Calculated properties

* transition state for the gas-phase protolysis reaction GeH4 + (CH3)3CNH2 → GeH3NHC(CH3)3 + H2, singlet path: ωB97X-D3(BJ) length of the Ge-H bond being cleaved 2.10 Å, Mayer bond order (MBO) of the Ge–H bond being broken 0.42, length of the H-N bond being cleaved 1.18 Å, Mayer bond order (MBO) of the H–N bond being broken 0.53, d(Ge–N) of the forming bond 1.99 Å, Ge–N Mayer bond order (forming bond) 0.65